{"formula": "one Si atom on free-standing graphene with a divacancy rebuilt as three pentagons and three heptagons", "xc": "r2SCAN+rVV10", "remark": "bonds of the sheet break open", "zero-point correction to the barrier to pass through the sheet from where it lands [eV]": 0.00}
{"formula": "one F atom on free-standing monolayer 1H-WSe₂ with two Se vacancies, one in each face and as close as they can be", "xc": "r2SCAN+rVV10", "remark": "bonds of the sheet break open; only between two bound sites, not for getting free; leaving the opening costs more", "zero-point correction to the barrier to pass through the sheet from where it lands [eV]": -0.01}
{"formula": "one N atom on free-standing monolayer H-phase MoS₂ with a single S → O substitution in the upper S layer", "xc": "r2SCAN+rVV10", "remark": "the atom probably desorbs more easily than it passes", "zero-point correction to the barrier to pass through the sheet from where it lands (from above) [eV]": 0.02}